When BaMg5Sb4 (space group P-3m1, #164) is calculated with r2SCAN+rVV10, the shear elastic modulus is 20 GPa and the elastic modulus (E) is 53 GPa.

When Na2MgSn2S6 (space group C2/m) is calculated with r2SCAN+rVV10, the shear elastic modulus is 29 GPa and the elastic modulus (E) is 70 GPa.